Computed values

C at the (11-23)[1-100] symmetric tilt grain boundary of hcp Ru, most stable site, one solute atom per 0.83 nm² by r²SCAN → distance from the C solute to the nearest Ru atom 1.99 angstrom, QTAIM charge of the C solute -0.81 e, V_Vor(C solute) 9.7 Å3